DFT results

compound	space group	case	theory	remark	substitution energy [eV]
BaPdP	P2_13, no. 198	substitutional B on the P site, 1/16 substitution	DFT-HSE06	-	2.50
Ti5Mo3N4	Pmm2, no. 25	substitutional Nb on the Mo site (site 1 of 3), 1/6 substitution	DFT-r2SCAN	-	-0.79
KLaGeSe4	P21	Cl substituting for Se (site 4 of 4), 1 in 16	DFT (LDA)	doubtful: it includes the strain energy of another functional's geometry	-0.34
Mg2SiO4	P-3m1, no. 164	substitutional Sb on the Si site, 1/6 substitution	PET-OMat-S (machine-learned potential)	-	6.32
Mg2C3	C2/m, no. 12	substitutional N on the C site (5-fold site), 1/36 substitution	r2SCAN+rVV10	-	-0.18
HfWSi	Pnma, no. 62	substitutional Cr on the W site, 1/8 substitution	LAK	doubtful: it includes the strain energy of another functional's geometry	0.67
zeta-Cu10Sn3	P6_3/m, no. 176	substitutional Cd on the Sn site, 1/6 substitution	DFT-HSE06	doubtful: it includes the strain energy of another functional's geometry	0.07
AgZn2GaSe4	Pm, no. 6	substitutional Sn on the Ga site, 1/4 substitution	PET-OMat-S (machine-learned potential)	-	0.80
NbTe4	C2/c, no. 15	substitutional Rh on the Nb site, 1/6 substitution	MACE-MPA-0 (machine-learned potential)	-	1.98
Pd4Cu	I4/mmm, no. 139	substitutional Zn on the Cu site, 1/5 substitution	PET-OMat-S (machine-learned potential)	-	-1.07
Al8C3N4	R-3m, no. 166	substitutional Mn on the Al site (next to 1 C and 3 N), 1/24 substitution	DFT-HSE06	doubtful: it includes the strain energy of another functional's geometry	2.49
W2SSe3	Pmm2, no. 25	substitutional Sb on the Se site (site 1 of 3), 1/12 substitution	rVV10	doubtful	2.09
pyrite PtP2	-	substitutional Co on the Pt site, 1/8 substitution	MACE-MPA-0 (machine-learned potential)	-	1.10
enargite-type Cu3PSe4	-	substitutional Sn on the Se site (site 2 of 3), 1/16 substitution	r2SCAN+D3(BJ)	-	1.72
Sc3P2	Pnma, no. 62	substitutional As on the P site (7-fold site), 1/16 substitution	MACE-MPA-0 (machine-learned potential)	-	0.40
Ba2LaNbO6	C2/m, no. 12	substitutional Ag on the Nb site, 1/4 substitution	MACE-MPA-0 (machine-learned potential)	-	11.04
Sr3Zn2Sn4	C2/m, no. 12	substitutional Ge on the Sn site (3-fold site), 1/12 substitution	PET-OMat-S (machine-learned potential)	-	0.17
La3Sb	Pm-3m, no. 221	substitutional Ge on the Sb site, 1/8 substitution	PET-OMAD-S (machine-learned potential)	-	0.86
Au5CuBi	P4/mmm, no. 123	substitutional Ge on the Bi site, 1/4 substitution	MS-PBEl	doubtful: it includes the strain energy of another functional's geometry	0.49
MgPtSi	Pnma, no. 62	substitutional Sn on the Si site, 1/16 substitution	r2SCAN+D3(BJ)+SOC	doubtful: it includes the strain energy of another functional's geometry	0.76
HfZrIr6	P4/mmm, no. 123	substitutional W on the Zr site, 1/4 substitution	r2SCAN+SOC	doubtful: it includes the strain energy of another functional's geometry	1.31
MgCd2SSe2	P3m1, no. 156	substitutional Te on the Se site (next to 3 Cd and 3 Mg), 1/18 substitution	DFT-PBEsol	-	0.89
Pd2Si	P31m, no. 157	substitutional Sb on the Si site (site 2 of 2), 1/9 substitution	DFT-HSE06	-	0.53
MgSc2SnO6	R3, no. 146	substitutional Zn on the Mg site, 1/4 substitution	DFT (LDA)	doubtful: it includes the strain energy of another functional's geometry	3.07
hexagonal GeSb4Te7	-	substitutional Ni on the Ge site, 1/4 substitution	rVV10	-	0.87
YScCS	R3m	Pb substituting for Y, 1 in 13	TM	doubtful: it includes the strain energy of another functional's geometry	4.26
HfRh3Ge2	P6_3/mmc, no. 194	substitutional Ta on the Hf site, 1/6 substitution	DFT-HSE06	-	1.59
Fe11Co2Pt2Ni	Pmm2, no. 25	substitutional W on the Fe site (site 5 of 7), 1/22 substitution	PET-OMat-S (machine-learned potential)	doubtful: it relaxed to a cell whose proportions differ from the given one's by over 8%	0.72
Hf3Ni2Si4	C2/m, no. 12	substitutional Al on the Si site (3-fold site), 1/12 substitution	PET-OMat-S (machine-learned potential)	-	0.60
ZrNbW4	F-43m, no. 216	substitutional Ta on the Zr site, 1/4 substitution	BLYP	doubtful: it includes the strain energy of another functional's geometry	0.84
La2Y2Lu2O9	P-3m1, no. 164	substitutional Sc on the Y site, 1/6 substitution	DFT-HSE06	-	0.46
Ca2AuGe2	C2/m	Sr substituting for Ca (11-fold site), 1 in 12	WC	doubtful: it includes the strain energy of another functional's geometry	0.26